Computed values

C₁₄Cl₁₀ (space group P-1) / r²SCAN+rVV10 / mean atoms-in-molecules (AIM) basin volume for C: 9.1 Å3 / mean atoms-in-molecules (AIM) basin volume for Cl: 27.0 Å3
lanthanum titanium oxynitride (space group Imma) / HSE / calculated lowest direct bandgap: 2.06 eV / calculated Eg^SOC: 2.06 eV
Dy3NTe3 (space group P21/c) / r²SCAN+rVV10 / hole effective mass at 12° from [101]: 0.23 m_0 / hole effective mass at 8° from [10−1]: 0.73 m_0 / hole effective mass along the b axis: 1.0 m_0
C₆H₅N₂O₆Rb (space group P2₁/c) / HSE / calculated Eg: 2.91 eV
Fe₃GeSc₂ (space group P6₃/mmc) / r²SCAN / ρ × λ (worst axis): 126 ×10⁻¹⁶ Ω m²
C₃H₂AgN₃O₃ (space group P2₁/c) / HSE / calculated lowest direct bandgap: 3.88 eV / calculated Eg^SOC: 3.49 eV
HfNiRuZn (space group Pmmm) / r²SCAN / principal component of the electric field gradient at the zinc site: -3.03 ×10²¹ V/m² / η of the EFG at Zn: 0.65 / absolute value of the nuclear quadrupole coupling constant of zinc: 8.93 MHz / frequency of the uppermost Zn NQR line: 2.50 MHz
Ca2GaNbO6 (space group C2/m) / r²SCAN / enthalpy of formation: -2.96 eV/atom
CuFe2InSe4 (space group I-42m) / r²SCAN / mean atoms-in-molecules (AIM) basin volume for Cu: 15.3 Å3 / mean atoms-in-molecules (AIM) basin volume for Fe: 14.7 Å3 / mean atoms-in-molecules (AIM) basin volume for In: 21.0 Å3 / mean atoms-in-molecules (AIM) basin volume for Se: 30.5 Å3
As₂O₈ScY (space group I-4m2) / r²SCAN / band gap pressure coefficient: 37.0 meV/GPa / calculated band gap volume deformation potential: -5.32 eV / calculated V(∂Eg^dir/∂V): -5.29 eV / bulk modulus of elasticity: 144 GPa
CrSe₆Tb₃ (space group Pnnm) / r²SCAN / Curie temperature excluding 4f moments: 50 K / mean-field transition temperature TMF without 4f moments: 135 K / Weiss constant θ without 4f-electron moments: 126 K / spin-wave bandwidth: 47 meV / Dsw: 47 meV Å² / exchange stiffness: 0.25 pJ/m
Ta6VPt (space group Pm-3) / r²SCAN / unscreened plasma frequency: 3.06 eV / RMS Fermi velocity: 2.78 ×10⁵ m/s / ρλ: 15.6 ×10⁻¹⁶ Ω m²
AuPd₃Sn₄Sr₂ (space group P-4m2) / r²SCAN / calculated Eg^SOC: 0.00 eV
F₇MnRbZr (space group Cmcm) / r²SCAN+U / absolute value of the nuclear quadrupole coupling constant of manganese: 13.4 MHz / frequency of the uppermost Mn NQR line: 3.98 MHz / principal component of the electric field gradient at the zirconium site: 3.34 ×10²¹ V/m² / η of the EFG at Zr: 0.05 / absolute value of the nuclear quadrupole coupling constant of zirconium: 14.2 MHz / frequency of the uppermost Zr NQR line: 4.26 MHz
Ge₄La₂Pt₃V (space group P-4m2) / r²SCAN / occupation n_5d per La atom: 2.1 / occupied La 5d band center relative to the Fermi level: -2.72 eV / occupation n_4f per La atom: 0.2 / occupied La 4f band center relative to the Fermi level: -1.89 eV / occupation n_3d per V atom: 3.8 / occupied V 3d band center relative to the Fermi level: -1.48 eV
AgCuBr3 (space group C2/c) / r²SCAN+U+rVV10 / mean atoms-in-molecules (AIM) basin volume for Ag: 18.3 Å3 / mean atoms-in-molecules (AIM) basin volume for Cu: 15.0 Å3 / mean atoms-in-molecules (AIM) basin volume for Br: 31.0 Å3